When the band of the Si-F stretch of F bonded to Si (mixed with the motion of the slab's own bonds; 8 modes per cell) on α-cristobalite SiO2(101) with 4.9 F per nm² (1.6 nm² cell) is calculated with DFT-PBEsol (remark: not checked against measurements), the IR band intensity per simulation cell (electric field along the surface normal) is 530 km/mol.
We ran DFT-PBEsol on the band of the bend of SiH bonded to three Si (6 modes per cell) at the reacting site before the step SiHCl3(g) → SiHCl2* + Cl* (at two bonded surface atoms (bare Si and bare Si)) on Si(110) slab with H atoms on the remaining surface sites (1.3 nm² cell) (remark: not checked against measurements; rough, from few k-points) and found that its IIR per cell (in-plane, x + y) is 1600 km/mol.